{"compound": "CuCo6Ni5", "space_group": "P3m1, #156", "method": "EAM (force field)", "elastic tensor component C44 [GPa]": 57.99}
{"compound": "LiCoGa2", "space_group": "Fm-3m", "method": "DFT-LDA", "elastic tensor component C44 [GPa]": 110.9, "Poisson's ratio (Hill)": 0.299, "polycrystalline longitudinal elastic wave velocity vl [km/s]": 5.391, "isotropic aggregate VS [km/s]": 2.885, "elastic Debye temperature θD [K]": 421.5}